Relaxed structures from a DFT study of the reaction Pt(CH3)2(CO)2* → Pt(CH3)(CO)2* + CH3* on Si-terminated PtSi(011) (axes b < a < c) precovered with 5.7 Cl per nm²

They can include metastable forms and reference structures, such as a clean host or a free molecule. Learned potentials proposed many of the starting structures, and made any amorphous part.

A slab (Cl9Pt48Si48), relaxed in rev-vdW-DF2 with the first 48 atoms held:
105
Lattice="13.2958 0 0 -5.9615 11.8844 0 0 0 27.5" pbc="T T F"
Si 6.135 1.099 6
Si 12.101 1.52 6
Si 1.321 4.07 6
Si 7.286 4.491 6
Si -3.494 7.041 6
Si 2.472 7.462 6
Si 4.988 10.012 6
Si -2.342 10.433 6
Pt 3.877 0.831 6.859
Pt 8.06 2.352 6.859
Pt -0.938 3.802 6.859
Pt 3.245 5.323 6.859
Pt 7.544 6.773 6.859
Pt -1.569 8.294 6.859
Pt 2.729 9.744 6.859
Pt 6.912 11.265 6.859
Pt 10.164 0.376 7.21
Pt 1.167 1.826 7.21
Pt 5.35 3.347 7.21
Pt 9.648 4.797 7.21
Pt 0.535 6.318 7.21
Pt 4.834 7.768 7.21
Pt -4.279 9.289 7.21
Pt 0.019 10.739 7.21
Si 7.906 0.108 8.069
Si 10.422 2.658 8.069
Si 3.091 3.079 8.069
Si 5.607 5.629 8.069
Si -1.723 6.051 8.069
Si 0.793 8.601 8.069
Si 6.758 9.022 8.069
Si -4.021 11.572 8.069
Si 4.608 0.151 9.099
Si 7.124 2.701 9.099
Si -0.206 3.122 9.099
Si 2.31 5.672 9.099
Si 8.275 6.093 9.099
Si -2.505 8.643 9.099
Si 3.461 9.065 9.099
Si 5.977 11.615 9.099
Pt 0.567 0.984 9.958
Pt 4.866 2.433 9.958
Pt 9.049 3.955 9.958
Pt 0.051 5.405 9.958
Pt 4.234 6.926 9.958
Pt 8.533 8.376 9.958
Pt -0.58 9.897 9.958
Pt 3.719 11.347 9.958
Pt 6.938 0.468 10.262
Pt 11.182 1.976 10.29
Pt 2.126 3.43 10.259
Pt 6.362 4.928 10.276
Pt -2.674 6.412 10.258
Pt 1.544 7.901 10.307
Pt 5.788 9.386 10.264
Pt -3.264 10.867 10.27
Si 2.854 1.29 11.081
Si 8.932 1.649 11.081
Si -1.938 4.274 11.135
Si 4.117 4.618 11.07
Si 6.518 7.244 11.077
Si -0.699 7.577 11.106
Si 1.702 10.215 11.092
Si 7.782 10.566 11.08
Si 0.713 4.592 12.226
Si -0.463 1.23 12.297
Si 5.521 1.621 12.294
Si 7.974 4.162 12.27
Si 3.209 7.159 12.285
Si 9.18 7.572 12.259
Si -1.606 10.138 12.293
Si 4.38 10.555 12.286
Pt 9.944 5.309 12.894
Pt 1.534 2.39 13.046
Pt 10.51 0.986 13.079
Pt 5.665 3.934 13.07
Pt 0.868 6.864 13.134
Pt 5.198 8.345 13.062
Pt -3.959 9.88 13.058
Pt 0.398 11.305 13.051
Pt 3.56 0.421 13.177
Pt 7.827 1.892 13.166
Pt 3.014 4.872 13.154
Pt 7.214 6.369 13.169
Pt -1.786 7.89 13.158
Pt 2.434 9.338 13.178
Pt 6.677 10.818 13.171
Pt -1.201 3.45 13.282
Si 1.288 0.164 14.114
Si 3.786 2.714 14.114
Si 9.803 3.161 14.101
Si 4.952 6.107 14.112
Si 7.458 8.657 14.104
Si 0.171 9.059 14.115
Si 2.656 11.637 14.111
Si -0.495 5.43 14.521
Cl -2.07 6.506 15.548
Cl 0.89 0.368 16.128
Cl 4.098 2.48 16.139
Cl 9.305 3.401 16.092
Cl 4.538 6.308 16.123
Cl 7.829 8.382 16.119
Cl -0.162 9.35 16.131
Cl 3.024 11.382 16.125
Cl 0.601 4.77 16.161
